Simulation summary

1. monoclinic HfO2, vanadium dopant on a Hf site, net spin 1 μB at charge +2 and 0 μB at charge +1: HISS (remark: the same atoms are lower as another defect) mass-weighted displacement ΔQ between the charge states (+2/+1) 3.30 amu^½ Å, largest displacement of an atom between the charge states (+2/+1) 0.17 Å
2. the aqueous conversion of C2H6O7P2²⁻ (singlet, protonated at alcohol O and phosphoryl O ×2) to C2H6O7P2²⁻ (singlet, closed by a hydrogen bond from an acidic OH to another of its oxygens, protonated at alcohol O and phosphoryl O ×2), ligand, in any protonation state: 1-hydroxyethane-1,1-diphosphonate: LC-ωPBE-D3(BJ)/SMD//B3LYP-D4 with no outer waters (remark: not checked against measurements) standard Gibbs energy change at 25 °C -18.7 kJ/mol
3. CaAl2 in Fd-3m, Ca_Al–Al_i defect pair, lowest such form found: RPBE + dilute-defect thermodynamics (remark: not checked against measurements) effective (Arrhenius) formation energy at 300 °C (stoichiometric crystal) 3.84 eV, effective (Arrhenius) formation energy at 300 °C (0.2 at.% excess Al) 4.63 eV, effective (Arrhenius) formation energy at 300 °C (0.2 at.% excess Ca) 2.71 eV
4. NCCN/Ru(10-15) adsorption system: rev-vdW-DF2 (remark: this method missed its lab check) formation energy (against NH3(g), CH4(g) and H2(g)) 3.41 eV
5. cubic In2O3, C_O-Mo_In complex, charge +1, C1 symmetry, local vibrational mode: the only one, mainly a stretch of Mo-C: HSE06 at r2SCAN's lattice (remark: its lab check passed, but had no case like this) harmonic wavenumber 1030 cm-1
6. unsupported w-GaN(0001) film (P6_3mc, 3 cation layers), 2×2 cell, with 3 × (F⁻ added on the positive face and H⁺ added on the negative face) per 35 Å² cell: LDA on r2SCAN+rVV10 geometries (remark: not checked against measurements) surface energy (mean of both faces, relative to the crystal and free HF at 0 K) 0.12 J/m², energy relative to the bulk wurtzite (P63mc) phase and free HF at 0 K 44.5 meV per cation
7. HfCp2Me2 adsorbed on β-Si3N4(0001) with 6.0 F and 6.0 NH per nm², coverage 0.67 per nm², intact: r2SCAN+rVV10 (remark: at best metastable, as a reacted form is lower in r2SCAN+rVV10) deformation energy of the surface 0.01 eV, deformation energy of the adsorbate 0.02 eV, interaction energy of the deformed adsorbate and surface -0.63 eV, nonlocal dispersion term of the adsorption energy -0.46 eV
8. amorphous SiOCN with 11% H (modelled as Si40O40N18C10H14), reaction Si-N + H2O → Si-OH + H-N of one molecule with one Si-N bond, at one 1.76 Å bond picked as typical, with the attacked Si bonded to 2 O and 2 N, and the leaving N to 3 Si at angles of 119° and 124° to the bond: r2SCAN on r2SCAN+rVV10 geometries (remark: barely checked against measurements; the glass is a bond-switching model; probably about 0.2 eV too low, to judge by coupled cluster on molecules; includes a lasting rearrangement of the glass) transition-state energy (relative to the free gas and the empty glass) 1.60 eV
9. amorphous SiO2 with 4.1 OH/nm², reaction O-H* + Mo(NtBu)2(NMe2)2 → O-Mo(NtBu)2(NMe2)* + HNMe2 (Mo(NtBu)2(NMe2)2 = bis(tert-butylimido)bis(dimethylamido)molybdenum) at a full inhibitor layer of (dimethylamino)trimethylsilane (bound by SiMe3(NMe2) + H* → SiC3H9* + C2H7N; 2.8 per nm²), 1.45 nm² cell, gas at 10 Pa: transition-state theory on ωB97M-V//r2SCAN+rVV10 (remark: not checked against measurements; one patch of a glass that a learned potential made; the slab has a lower form; with estimated vibrations) Arrhenius activation energy of the reaction from the adsorbed state (250 °C) 2.02 eV, log10 of the rate constant of the reaction from the adsorbed state in s⁻¹ (250 °C) -11.6, log10 of the reverse rate constant in s⁻¹ (250 °C) 11.2, log10 of the reaction probability per collision (250 °C) -24.5
10. amorphous InGaO_x (In/Ga = 1/5), O atom (bonded to 3 Ga at 1.85 to 1.94 Å), defect-free, quenched sample 1: LAK on r2SCAN geometries (remark: such values missed their lab check; a learned potential made the glass) quadrupole coupling C_Q of ¹⁷O 4.39 MHz
11. adsorbed W(CH3)6 + adsorbed H → adsorbed W(CH3)5 + adsorbed CH4 on Si-terminated tetragonal WSi2(112): RPBE//rev-vdW-DF2 (remark: this method puts whole depositions too far uphill) reaction energy (each species adsorbed separately) -0.55 eV
12. Σ31 (651)[-111] symmetric tilt grain boundary in diamond-cubic Si: HSE06 (remark: not checked against measurements; may depend on the cell's size) grain boundary energy 0.593 J/m²
13. ligand exchange [Ti(OH)4(H2O)2] + C6H9NO6 → [Ti(C6H6NO6)(OH)(H2O)] + 4 H2O in water, ligand, in any protonation state: nitrilotriacetate: r2SCAN-D4/SMD//B3LYP-D4 with no outer waters (remark: not checked against measurements, and ωB97M-V/SMD's mean absolute error on binding constants is 8.1 log units) log10 of the equilibrium constant at 25 °C 18.4
14. the aqueous cleavage of the Ge-H bond of Ge(SiH3)(OH)2-H (a cluster model of SiGe) by HF2⁻, 3 further explicit waters, etchant at 1 mol/L, associative path: r2SCAN-D4/SMD//B3LYP-D4 (remark: this method missed its lab check; the change with temperature is unreliable; ωB97M-V's barriers for Ge and SiGe are far above those from measured etch rates) log10 of the Eyring rate per bond in s⁻¹ (80 °C, 1 mol/L of etchant) -1.4
15. a-InGaZnO4 (cooling rate 270 K/ps), O atom (bonded to 2 In, 1 Ga and 1 Zn at 1.85 to 2.31 Å), defect-free, quenched sample 7: r2SCAN with semicore states (remark: such values missed their lab check; a learned potential made the glass) quadrupole coupling C_Q of ¹⁷O 3.72 MHz
16. ordered Ga0.125Al0.875N in Cm, point defect C_N, an ordered alloy, on the 2a site with 3 Al + 1 Ga neighbours at a mean 1.91 Å: r2SCAN with HSE06 band edges + a polaron self-interaction correction (remark: may be too deep; the host's gap may be too narrow; this method missed its lab check) transition level above valence band (0/-1) 1.79 eV, transition level below conduction band (0/-1) 3.44 eV
17. gas-phase ion-pair formation e⁻ + Htfac → tfac⁺ (rearranged) + H⁻ + e⁻, parent molecule: trifluoroacetylacetone (enol), tfac: the neutral radical of the trifluoroacetylacetonato ligand: B2GP-PLYP-D3(BJ)//ωB97X-D3(BJ) (remark: not checked against measurements) thermochemical threshold energy at 0 K 12.43 eV
18. gas-phase reaction TaCp(CO)4 → TaCp(CO)3 + CO: a collision-limit estimate on CCSD(T)//PBE0-D3(BJ) with Lindemann falloff (remark: not checked against measurements; a ground state's spin is unsure; the products need a change of spin) log10 of an upper bound on the rate constant in s⁻¹ (300 °C, in 100 Pa of N2) 0.4
19. solid La(C11H17)3 (C11H17 has SMILES CCc1c(C)c(C)[c-](C)c1C), molecular crystal, space group P-1, 2 formula units per primitive cell: r2SCAN+rVV10//rev-vdW-DF2 (remark: the same calculation in rev-vdW-DF2 missed its lab check on differences between like compounds) static sublimation energy (no vibrations) 182.6 kJ/mol, sublimation enthalpy at 298 K (estimated as the static energy minus 2RT) 177.7 kJ/mol
20. clean (001) face of TiSi2 in the C54 structure, reacted SF6 (split into F3S (on Si) and 3 × F (on Ti)), coverage 0.64 per nm²: r2SCAN on r2SCAN+rVV10 geometries (remark: the thin slab distorts; the surface is metastable, as it has a lower form; other products may be lower) work function with the adsorbate 5.07 eV
21. MoO2(acac)2 adsorbed on Mo(111), acac: acetylacetonate: rev-vdW-DF2 (remark: this method missed its lab check on binding energies; some starts fell apart, so it may be short-lived) harmonic free energy of adsorption at 10 Pa (200 °C) -5.22 eV, harmonic free energy of adsorption at 10 Pa (300 °C) -4.84 eV, harmonic free energy of adsorption at 10 Pa (400 °C) -4.47 eV
22. bare (110)-oriented GaAs surface, recoil ejection of As from the surface, kick along the outward normal to the As atom, which has 3 As-Ga bonds to the surface and is outermost, 1.35 nm² cell at 0 K: RPBE on r2SCAN geometries (remark: not checked against measurements) frozen-atom removal energy (to take neutral As far away with every atom frozen) 4.94 eV
23. surface-hydroxylated (0001) α-Al2O3 (areal density of bridging OH = 15.3 nm⁻²), C atom (in C7H9Ru; bonded to H, 2 C and Ru; one of 4 alike) of the adsorbed product of the step O-H* + Ru(EtCp)2 → O-Ru(EtCp)* + EtCpH, coverage 0.73 per nm²: PBEsol ΔSCF on r2SCAN+rVV10 geometries (remark: not checked against measurements; the product may have lower forms) core-level C 1s binding-energy shift (relative to C bonded to H, 2 C and Ru in gaseous Ru(EtCp)2, 1.43, 1.43 and 2.18 Å from its heavy neighbours) -1.39 eV
24. pristine Cu(111), reaction [C4H4N]* + Hf(NMe2)4 → NMe2* + [C4H4N]Hf(NMe2)3* (Hf(NMe2)4 = tetrakis(dimethylamido)hafnium) at a full inhibitor layer of pyrrole (bound by pyrrole → C4H4N* + ½ H2; 4.0 per nm²), less one molecule per cell,, 1.48 nm² cell: rev-vdW-DF2//r2SCAN+rVV10 (remark: not checked against measurements) transition-state energy (relative to the separated reactants) -0.61 eV, activation barrier (from the adsorbed state) 0.35 eV, reaction energy (from the separated reactants to the adsorbed products) -1.11 eV